Calculated properties

Within r²SCAN, PMCA copper zinc tin sulphide (under biaxial strain of -3.6% in the (001) plane) is found to have a lattice constant a of 5.211 Å, a lattice constant c of 5.664 Å, a density of 4.744 g/cm³, a mean distance to the nearest neighbour of 2.302 Å, a shortest distance from Sn to its first shell of neighbours of 2.424 Å and a longest distance from Sn to its first shell of neighbours of 2.424 Å. Measurements on unstrained Cu2ZnSnS4 (kesterite, I-4) find a density of 4.6 g/cm³ (X-ray density from cell and atomic weights, approximate).

Within r²SCAN, Mo2Ag2Cu [I4mm] (+0.8% [001] uniaxial strain) is found to have a lattice constant a of 2.658 Å, a lattice constant c of 21.62 Å, a density of 10.24 g/cm³, a mean distance to the nearest neighbour of 2.658 Å, a shortest distance from Cu to its first shell of neighbours of 2.658 Å and a longest distance from Cu to its first shell of neighbours of 2.750 Å.